Simulation summary

Formula, Space group, System, Functional, WF [eV]
(100) B₁₆BiAs₈P₇ surface, I4̄, -, r²SCAN, 5.11
(101̄) Sn₅Te₆ surface, C2/m, -, r2SCAN+rVV10, 4.71
(112̄0) Fe₂Co₃Ga surface, P3̄m1, -, RPBE, 4.58
(110) NdPd₂Ge surface, Pnma, -, r²SCAN, 3.78
(331) Pd₂AgBi surface, Fm3̄m, -, r²SCAN, 4.38
YPdCu, Pmma, (013) surface, r²SCAN, 3.55
Nb6PdPt, Pm-3, (110) surface, r²SCAN, 3.98
(0001) Bi₃TeS₂ surface, P3̄m1, -, r2SCAN+D4, 4.27
(110) cubic perovskite SrCoO₃ surface, Pm3̄m, -, r²SCAN, 5.75
Ni7Sn, P-6m2, (11-20) surface, r²SCAN, 4.40
(110) HfOsSb surface, F4̄3m, -, r²SCAN, 4.03
Hf5Hg3, I4/mcm, (111) surface, r²SCAN, 4.05
ZnGa, Cmcm, (021) surface, r²SCAN, 4.20
(001) CoNi surface, Pmma, -, r²SCAN, 4.82
(111) V₅Ge₃ surface, I4/mcm, -, r²SCAN, 4.32
(011) Y₂Ni₂Cu surface, Immm, spin-restricted, r²SCAN, 2.92
(110) BaAl₁₁ surface, I4₁/amd, -, r²SCAN, 4.12
(112̄1) LaCu₂Ga₃ surface, P6/mmm, -, r²SCAN, 3.97
(131) LaPtSi₂ surface, Cmcm, -, r²SCAN, 3.77
(100) Zr₂Co₂Zn surface, P4/mbm, -, r²SCAN, 4.08
(010) YRhCd₂ surface, Cmcm, -, r²SCAN, 3.17
(331) Heusler ScPt₂In surface, -, -, r²SCAN, 4.32
Na2Cu4In3, C2/m, (112) surface, r²SCAN, 2.56
Nb3Ga2, P4/mbm, (221) surface, r²SCAN, 4.36
(112̄2) Co₃Si₂ surface, P3̄m1, spin-restricted, r²SCAN, 4.87
(310) antiperovskite Ti₃InN surface, -, -, r²SCAN, 3.73
(111) CrB-type HfAl surface, -, -, GGA-PBEsol, 4.31
HfNbN2, P4/mmm, (110) surface, r2SCAN+rVV10, 2.69
(001) Pt₅PbSi surface, P4/mmm, -, r²SCAN, 4.19
CoNiPt2, P4/mmm, (102) surface, r²SCAN, 5.03
(112̄6) Mg₂RhCu₃ surface, R3̄m, -, r2SCAN+rVV10, 4.08
(150) Rh₈Zn₅B₄ surface, Cmmm, -, r²SCAN, 4.35